First-principles data

hybrid DFT (HSE06) predicts that PbZrO3 [P21/c] has a formation enthalpy of -2.5 eV atom⁻¹.
DFT (PBEsol) predicts that Ca₃RhCu [P2₁/m, no. 11] has a formation enthalpy of -0.2 eV atom⁻¹.
DFT (PBEsol) gives BaCa₅As₆ [Amm2, no. 38] a formation enthalpy of -1.1 eV atom⁻¹.
DFT-LDA gives Y₄SiPTe₂ [P2/m, no. 10] (remark: doubtful: it includes the strain energy of another functional's geometry) a formation enthalpy of -1.4 eV atom⁻¹.
hybrid DFT (HSE06) gives ordered Ta₀.₅Nb₂.₅W₂Mo₂ [Amm2, no. 38] a formation enthalpy of -0.1 eV atom⁻¹.
DFT-LDA gives a free-standing 2D crystal of TiMoReS₆ [Cm, no. 8] (layer number N = 1) (remark: doubtful: it includes the strain energy of another functional's geometry) a formation enthalpy of -1.0 eV atom⁻¹.
TM predicts that Mg₂ScPd₂ [P3̄m1, no. 164] (remark: doubtful: it includes the strain energy of another functional's geometry) has a formation enthalpy of -0.5 eV atom⁻¹.
MACE-MPA-0 (machine-learned potential) gives a free-standing 2D crystal of ZrSnS₃Se [Cm, no. 8] (layer number N = 1) (remark: doubtful: it includes the strain energy of another functional's geometry) a formation enthalpy of -0.9 eV atom⁻¹.
MS-B86bl gives TiRu₂Ni₃Al₄ [P4mm, no. 99] (remark: doubtful: it includes the strain energy of another functional's geometry) a formation enthalpy of -0.7 eV atom⁻¹.
SOGGA predicts that BeZn₂STe₂ [P6₃mc, no. 186] has a formation enthalpy of -0.4 eV atom⁻¹.
r²SCAN+D3(BJ) gives a free-standing 2D crystal of ordered Sn₀.₅Ge₀.₅SSe [Cm, no. 8] (layer number N = 1) a formation enthalpy of -0.3 eV atom⁻¹.
DFT (PBEsol) gives Ta5Nb3O12 [P1] a formation enthalpy of -2.5 eV atom⁻¹.